DD-r²SCAN gives Sb on Ga's site in zinc-blende GaSb (space group F-43m) (in its lowest form at each charge) (remark: not checked against measurements) a principal value of the isotropic elastic dipole tensor, P, for q = +1 and E_F = E_VBM (positive = expansive) of 7.6 eV.
DFT-r2SCAN gives interstitial Be in zinc-blende GaAs (space group F-43m) (in the lowest form on its migration path) (remark: this method missed its lab check) a principal value of the isotropic elastic dipole tensor, P, for q = +2 and E_F = E_VBM (positive = expansive) of 5.1 eV.
RPBE gives a substitutional Ir atom in ferrite (Fe) (remark: this method missed its lab check) a principal value of the isotropic elastic dipole tensor, P (positive = expansive) of 7.4 eV.
DD-r²SCAN predicts that a Nb-for-In substitution in zinc-blende InP (space group F-43m) (most stable configuration of each charge state) has a diagonal component of the isotropic elastic dipole tensor, P_11 = P_22 = P_33 (charge state 0, positive for lattice expansion) of -1.4 eV.